First-principles data

## Te4O9 (R-3), Pb atom occupying a Te lattice site (6-fold site), 1/8 substitution
HLE17 results
M_tot per cell: 2 Bohr magnetons
maximum local spin moment: 0.207 Bohr magnetons

## K3NbSeTe3 (R3m), neutral Te vacancy, 32-atom cell
DFT (r2SCAN) results
M_tot per cell: 1.998 Bohr magnetons
maximum local spin moment: 1.320 Bohr magnetons

## Sr3TiRuO7 (I4mm), neutral O vacancy defect (next to 2 Ru), 48-atom supercell
DFT (r2SCAN) results
M_tot per cell: 8 Bohr magnetons
maximum local spin moment: 1.596 Bohr magnetons

## InGaSSe (C2/m), Ge substituting for Ga, 1 in 6
r2SCAN+D3(BJ) results
M_tot per cell: 1 Bohr magnetons
maximum local spin moment: 0.189 Bohr magnetons

## Ba2CdSe2F2 (P-4m2), neutral Ba vacancy, 28-atom cell
DFT (PBEsol) results
remark: doubtful
M_tot per cell: 0.338 Bohr magnetons
maximum local spin moment: 0.042 Bohr magnetons

## laitakarite (Bi4Se3) (R-3m), Fe atom occupying a Bi lattice site (3-fold site), 25% Fe substitution
DFT (r2SCAN) results
remark: doubtful: the moment doesn't fit the electron count, so bands are partly filled on this k-mesh
M_tot per cell: 3.102 Bohr magnetons
maximum local spin moment: 3.184 Bohr magnetons

## Sc6IrO12 (R-3), neutral Ir interstitial, 38-atom cell
DFT (PBEsol) results
M_tot per cell: 1 Bohr magnetons
maximum local spin moment: 0.506 Bohr magnetons

## MgPbSSe (P2/m), neutral Pb antisite on the S site, 32-atom supercell
DFT (PBEsol) results
M_tot per cell: 1.989 Bohr magnetons
maximum local spin moment: 0.437 Bohr magnetons

## CuPbAsS3 (Pmn2_1), neutral interstitial H, 24-atom supercell
DFT (r2SCAN) results
M_tot per cell: 1 Bohr magnetons
maximum local spin moment: 0.310 Bohr magnetons

## La3BiO3 (C2/m), Hf atom occupying a La lattice site (site 1 of 3), 1/18 substitution
TASK results
M_tot per cell: 1.001 Bohr magnetons
maximum local spin moment: 0.077 Bohr magnetons

## Fe3As (Pm-3n), Al substituting for As, 1 in 8
DFT (PBEsol) results
remark: doubtful
M_tot per cell: 54.08 Bohr magnetons

## Co2FeAl (Fm-3m), Cd substituting for Al, 1 in 8
DFT (PBEsol) results
remark: doubtful
M_tot per cell: 38.95 Bohr magnetons